Simulation summary

Calculations on In₃BAsSb₃ (space group R3m) with r²SCAN (remark: without LO-TO splitting) yield an ω_max(Γ) of 523 cm⁻¹.
Calculations on BaMnSO (space group P2₁/m) ((010) in-plane biaxial strain of -1%) with r²SCAN+rVV10 yield an average volume per atom of 19.5 Å^3/atom.
With LDA, we obtain for SrCa₂S₃ (space group P-3m1) a formation energy of -2.33 eV/atom.
Calculations on Si₄C₃Ge (space group I-42m) (uniaxially strained by -0.8% along [001]) with HSE06 yield a calculated bandgap of 0.83 eV.